First-principles data

At the r2SCAN+rVV10 level, a surface Cu atom (bonded to 7 Cu, and to N of the adsorbate; 0.1 Å above the adsorbate-free surface's top heavy atom; one of 2 alike) beside the adsorbed product of the step NH3 → NH2* + H* (NH3 dissociates at a bond to H) on adsorbate-free Cu(110) (adsorption density 0.93 nm⁻²) (remark: the product may have lower forms) shows a min. Cu-Cu bond distance of 2.49 Å, a Cu-Cu bond length (max) of 2.57 Å and an interatomic distance of the Cu-N bond (substrate to adsorbate) of 1.93 Å.